{"compound": "TlAg3Cl2F6", "space_group": "C2/m", "method": "r2SCAN shifted to the HSE06 gap", "theoretical energy difference ΔE (absorption onset minus band gap) [eV]": 0.09, "threshold energy for direct absorption of 10 per micrometer [eV]": 0.78, "α at 589 nm (direct transitions only) [per μm]": 22, "ideal solar conversion efficiency of a 0.5 micron thick PV cell without phonon-assisted absorption [%]": 20.6}
{"compound": "Cs3La2DyTe6", "space_group": "C2/m", "method": "r2SCAN+rVV10 shifted to the HSE06 gap", "remark": "4f levels left out", "theoretical energy difference ΔE (absorption onset minus band gap) [eV]": 0.59, "threshold energy for direct absorption of 10 per micrometer [eV]": 2.81, "α at 589 nm (direct transitions only) [per μm]": 0.00, "ideal solar conversion efficiency of a 0.5 micron thick PV cell without phonon-assisted absorption [%]": 6.8}